Calculated properties

At the r²SCAN level, scandium replacing silicon at the carbon-core 90° Shockley partial basal dislocation in SiC (space group P63mc) (4H polytype, Burgers vector 1/3⟨1-100⟩, line along ⟨11-20⟩, glide plane (0001), core structure: glide set, with the single-period reconstruction, one defect per 12.3 Å of line) (remark: not checked against measurements) shows a core-site defect level (0/-1) above bulk Ev of 0.98 eV and a charge transition level ε(0/-1) in the bulk, relative to the VBM of 0.23 eV.